Simulation summary

| crystal | symmetry | system | theory | remark | result | measured |
|---|---|---|---|---|---|---|
| LiAuBi2Se4 | P2/m | - | PET-OMat-S (machine-learned potential) | without LO-TO splitting | highest optical phonon frequency at Γ 229 cm⁻¹ | - |
| C5H8Cl8Ta2O5 | P2_1/c, No. 14 | - | rVV10 | doubtful | conduction-band effective mass 6.83 m0 | - |
| Co5Ni6Al | Immm, No. 71 | - | r²SCAN | - | volume per atom 10.8 Å³/atom | - |
| Rb2LaYO4 | P2/m | - | PBEsol | - | conduction-band effective mass 0.63 m0 | - |
| Cs2CuMnI5Cl | Fmm2, No. 42 | 120° spin-spiral state | HSEsol | - | magnetic moment 0.00 μ_B/atom | - |
| Ru6PtNi2 | P-3m1 | at 6 GPa | r²SCAN | - | length of lattice vector a 2.650 Å; length of lattice vector c 19.18 Å; density 13.08 g/cm³; mean NN distance 2.582 Å; smallest first-neighbour distance of ruthenium 2.572 Å; first-shell Ru bond distance (max.) 2.778 Å | - |
| Fe3Ni2 | P4/mmm, No. 123 | - | LDA | - | mean density of states in a window of roughly ±0.2 eV centred on EF 0.894 states/eV per atom; spin polarization near the Fermi level 15.75 %; largest on-site spin moment 2.335 μ_B; MAE (positive for easy axis) 0.069 meV per atom; E_MCA/V (easy axis positive) 1.060 MJ/m³; orbital moment m_orb of the most strongly magnetic element 0.056 μ_B | Fe0.6Ni0.4 (alloy, Fm-3m): ordered moment = 2.44 μB (polycrystal, for Fe, 298 K, disordered, neutron scattering); Ni0.4Fe0.6 (alloy, Fm-3m): magnetic anisotropy constant = 0.001 MJ/m³ (single crystal, 298 K, nominal composition) |
| Zr2Cr2CN3 | Imm2, No. 44 | spin-polarized, FM | PBEsol | - | mean density of states in a window of roughly ±0.4 eV centred on EF 0.530 states/eV per atom; spin polarization near the Fermi level -0.28 %; largest on-site spin moment 0.542 μ_B | - |
| InAl2P2As | Imm2, No. 44 | - | HSE06 | - | calculated minimum direct band gap 2.192 eV | - |
| La2Pt8NiPd | P63/mmc | - | SCAN+rVV10 | doubtful: it includes the strain energy of another functional's geometry | ΔE relative to the P-6m2 configuration -0.198 meV per atom | - |
| C12H8AgN5O3 | C2, No. 5 | under 3 GPa | HSE06+D3(BJ) | - | conduction-band effective mass 1.89 m0 | - |
| Ge4SO7 | R3, No. 146 | - | PBEsol | - | optical absorption threshold at 10 per micron 2.091 eV; reflectivity at 589 nm 24.81 %; n(589 nm) 2.895; k at 589 nm 0.478; n(193 nm) 2.412; k at 193 nm 1.194 | - |